Tl2HgSnS4 (I-42m): theory against experiment

Density: calculated: r2SCAN+rVV10 6.98 g/cm³; r2SCAN 6.74 g/cm³; HSEsol 7.07 g/cm³; HSE06 6.63 g/cm³ | expt.: 6.876 g/cm³ (tetragonal, calculated from X-ray cell)